Computed values

Crystal, Symmetry, Functional, Result
potassium silver copper fluoride (K2AgCuF6), "Fm-3m, no. 225", r2SCAN+U, maximum spin moment within an atomic sphere 1.01 Bohr magnetons
InGa6 intermetallic, "P4/nbm, no. 125", r²SCAN, electric field gradient (EFG) V_zz at indium nuclei -0.90 ×10²¹ V/m²; EFG asymmetry parameter η at the In site 0.00; magnitude of the In quadrupole coupling constant 16.8 MHz; highest-frequency In NQR line 2.80 MHz
Eu3Ag2 intermetallic, "P4/mbm, no. 127", r²SCAN, formation enthalpy -0.3 eV per atom
ZrRuRhAl, F-43m, r²SCAN, average Zr Bader charge 1.67 e; average Ru Bader charge -1.59 e; average Rh Bader charge -1.64 e; average Al Bader charge 1.56 e
MgCoIn4 intermetallic, "Pmma, no. 51", r²SCAN, NN Co–In separation 2.57 angstrom; NN Mg–Co separation 2.66 angstrom
strontium yttrium hydride (SrY2H8), "Immm, no. 71", r²SCAN, atomic volume 10 Å³/atom
C14H26N2O12Zn, P-1, r2SCAN+rVV10, energy spacing of the two uppermost valence bands 0.25 eV
Sr5Pb3 intermetallic, "I4/mcm, no. 140", r²SCAN, bulk elastic modulus 26 GPa